Computed values

LaInSi2 (space group #164) / HSE12 / mean atomic volume: 23.5 Å^3/atom